Simulation summary

ordered Sn0.25Si0.75 (R-3m, #166)
functional: r2SCAN
lattice parameter along the a axis: 4.047 Å
lattice parameter c: 39.83 Å

ordered Sc0.5In0.5N (I41/amd, #141)
functional: optB86b-vdW
direction-averaged hole mass m_h (harmonic mean): 0.533 mₑ

ScZrGa2Ge2 (Amm2), (010) surface, 3.9 Å film
functional: LDA
remark: doubtful: it includes the strain energy of another functional's geometry
surface energy γ: 1.52 J m⁻²

BiSbSeTe2, sheet
functional: HSE06
remark: doubtful
EA: 4.52 eV

ordered InTe0.5S0.5, 2D form
functional: HSE06
remark: doubtful
EA: 3.86 eV

AlTaO4 (I41md)
functional: mBJ
direction-averaged hole mass m_h (harmonic mean): 1.957 mₑ

CoRhAl(11-20) (P3m1, #156), 6.7 Å film
functional: PBEsol
DOS within ~0.2 eV of E_F: 1.088 states/eV per atom
spin polarisation of the electronic states near the Fermi level: -46.04 %
maximum atom-resolved spin moment: 1.518 μ_B

GaSb(100) (I-4m2, #119), 16.6 Å film
functional: PBEsol
DOS within ~0.2 eV of E_F: 0.423 states/eV per atom